Calculated properties

compound, symmetry, case, method, calculated lowest direct bandgap [eV]
LuSeO3F (100) surface, P2_1/m, 8.5 Å film, r2SCAN meta-GGA, 4.717
Zn5Se2Te3, Imm2, -, DFT (PBEsol), 0.877
Mg3S2Se (010) surface, Cc, 18.3 Å film, SCAN+rVV10, 3.635
BaTiV2O8, C2/m, -, HSE06 hybrid DFT, 3.937